Computed values

clean (100)-oriented TiN surface, reaction [C3H7O]* + MoO2Cl2 → Cl* + [C3H7O]MoO2Cl at a full inhibitor layer of isopropanol (bound by iPrOH → C3H7O* + ½ H2; 5.0 per nm²), less one molecule per cell,, lateral cell area: 1.78 nm²
functional: r2SCAN+rVV10
remark: not checked against measurements; in the adsorbed product the ligand only bridges to the surface
reaction energy (from the separated reactants to the adsorbed products): -1.39 eV

amorphous SiO2 with 4.1 OH per nm², bis(ethylcyclopentadienyl)ruthenium adsorbed on a full inhibitor layer of (tert-butyl)(dimethylamino)dimethylsilane (bound by SiMe2(tBu)(NMe2) + H* → SiC6H15* + C2H7N; 2.1 per nm²), less one molecule per cell,, 1.45 nm² cell, gas at 10 Pa
functional: transition-state theory on rev-vdW-DF2//r2SCAN+rVV10
remark: not checked against measurements; one patch of a glass that a learned potential made; the slab has a lower form; with estimated vibrations
log10 of the equilibrium fractional coverage by the intact molecule, ignoring reactions (250 °C): -7.5